Q: What does SevenNet-0 (machine-learned potential) give for Cu₃MnAu₈ (space group C2/m) (remark: doubtful: the cell and its end members may not have kept one structure)?
A: The Au₂Cu–Au₂Mn mixing energy (I4/mmm endmembers as reference) is 1.619 meV/atom.

Q: What does HISS give for CuMnAu₄ (space group P2/m) (remark: doubtful: the cell and its end members may not have kept one structure)?
A: The Au₂Cu–Au₂Mn mixing energy (I4/mmm endmembers as reference) is 17.10 meV/atom.

Q: What does hybrid DFT (HSE06) give for Au8Mn3Cu (space group C2/m) (remark: doubtful: the cell and its end members may not have kept one structure)?
A: The Au₂Cu–Au₂Mn mixing energy (I4/mmm endmembers as reference) is 22.38 meV/atom.